Computed values

Task: estimate the r2SCAN meta-GGA result for the O vacancy neighboring a Ge-on-Si substitution in alpha-quartz SiO$_2$ (q = 0).
Answer: Q_Si (Bader, single atom at r = 1.9 Å from the defect centre) 2.77 e, ⟨q$_{Bader}$⟩ over 2 O atoms at 2.1 Å from the defect centre -1.47 e, Q_O (Bader, single atom at r = 2.2 Å from the defect centre) -1.48 e, ⟨q$_{Bader}$⟩ over 2 O atoms at 2.8 Å from the defect centre -1.62 e, Q_O (Bader, single atom at r = 2.9 Å from the defect centre) -1.63 e and Q_Si (Bader, single atom at r = 3.3 Å from the defect centre) 3.25 e

Task: estimate the r2SCAN on r2SCAN+rVV10 geometries result for a surface Si atom (bonded to 3 Si, and to Ta of the adsorbate; 0.3 Å below the adsorbate-free surface's top heavy atom) beside reacted TaCl5 (split into Cl4Ta (on Si) and Cl (on Si)) on clean (100) surface of silicon with p(2×2) ordering of buckled dimers (adsorbed at a surface density of 0.85 × 10¹⁴ per cm²) (remark: other products may be lower).
Answer: net Bader charge of the silicon atom in the ground state -0.12 e and Q$_{Bader}$ of Si (final state, incl. core-hole charge) -1.24 e

Q: What does r2SCAN on r2SCAN+rVV10 geometries give for a Si atom (in C3H9Si; bonded to 3 C, and to Si of the surface) of the adsorbed product of the step Si-H* + SiMe3(NMe2) → Si-SiMe3* + HNMe2 on 4H-SiC(0001), with one H on each top Si atom (coverage 1.02 per nm²) (remark: the product may have lower forms)?
A: The net Bader charge of the silicon atom in the ground state is 2.15 e, the Q$_{Bader}$ of Si (final state, incl. core-hole charge) is 0.96 e and the core-hole-induced increase in the adsorbate's Bader electron count (overestimates CT) is 0.77.

Q: What does r2SCAN on r2SCAN+rVV10 geometries give for a Si atom (bonded to 3 Cl and Si) of intact adsorbed Si2Cl6 on amorphous Si$_3$N$_4$ with NH$_2$ and NH surface densities of 4.3 and 4.3 nm⁻², respectively (adsorbed at a surface density of 0.86 × 10¹⁴ per cm²) (remark: one small patch, and a learned potential made the glass; the surface is metastable, as it has a lower form)?
A: The net Bader charge of the silicon atom in the ground state is 2.02 e, the Q$_{Bader}$ of Si (final state, incl. core-hole charge) is 1.36 e and the core-hole-induced increase in the adsorbate's Bader electron count (overestimates CT) is 0.13.